Simulation summary

orthorhombic Al₅Mn₃ [Cmmm] by MS-PBEl (remark: doubtful: it includes the strain energy of another functional's geometry) -> formation energy from the elements -0.25 eV atom⁻¹
BaAg4Sn [F-43m] by DFT-LDA (remark: doubtful: it includes the strain energy of another functional's geometry) -> formation energy from the elements -0.21 eV atom⁻¹
monoclinic Zn₂SnSeS₂ [C2/m] by HSE06 hybrid DFT (remark: doubtful: it includes the strain energy of another functional's geometry) -> formation energy from the elements -0.44 eV atom⁻¹
In3Al4P4Sb3 [R3m] by MACE-MPA-0 (machine-learned potential) -> formation energy from the elements -0.22 eV atom⁻¹
orthorhombic NbHf₂C₂N [Imm2] by r2SCAN+SOC -> formation energy from the elements -1.26 eV atom⁻¹
rhombohedral MnSn₂Te₄ [R3̄m] by rev-vdW-DF2 -> formation energy from the elements -0.20 eV atom⁻¹
cubic Cu₆LuS₈ [Fm3̄m] by r2SCAN meta-GGA -> formation energy from the elements -0.46 eV atom⁻¹
trigonal PtLiRbF₆ [P3̄1c] by r2SCAN meta-GGA -> formation energy from the elements -2.34 eV atom⁻¹